Computed values

Formula  Symmetry  Theory  Result
MgNb₃Ru₄  No. 139  r²SCAN  mean net atomic charge of Mg from Bader analysis 1.59 e; mean net atomic charge of Nb from Bader analysis 1.17 e; mean net atomic charge of Ru from Bader analysis -1.28 e
Zr6PtGe2  P-62m  r²SCAN  mean net atomic charge of Zr from Bader analysis 1.07 e; mean net atomic charge of Pt from Bader analysis -2.58 e; mean net atomic charge of Ge from Bader analysis -1.92 e
CaRhSn₃  No. 107  r²SCAN  mean net atomic charge of Ca from Bader analysis 1.44 e; mean net atomic charge of Rh from Bader analysis -1.11 e; mean net atomic charge of Sn from Bader analysis -0.11 e
Na₂PaPuSe₄  No. 10  r2SCAN+rVV10  mean net atomic charge of Na from Bader analysis 0.86 e; mean net atomic charge of Pa from Bader analysis 1.97 e; mean net atomic charge of Pu from Bader analysis 1.59 e; mean net atomic charge of Se from Bader analysis -1.32 e